According to GGA-PBEsol, trigonal ordered Mg₀.₅Zn₀.₅O (P3m1) has an energy relative to the Fmm2 phase of -15.29 meV atom⁻¹.